Computed values

nitrogen on the oxygen site near the interface of a-Al2O3 on a-InGaZn4O7 (site in the amorphous Al2O3 film, 2.3 Å off interface 1, CN = 4 (Al)) was studied in HSE06 (remark: one site in one model; the glass itself may hold the carrier; includes a wider rearrangement of the stack; not converged with the cell's size; this method missed its lab check; includes rebonding), where its vertical level above valence band of amorphous InGaZn4O7 (charge +5 to +4) equals 2.24 eV, its relaxation energy after the vertical transition (charge +5 to +4) equals 1.80 eV and its mass-weighted displacement ΔQ between the charge states (+5/+4) equals 3.9 amu^½ Å.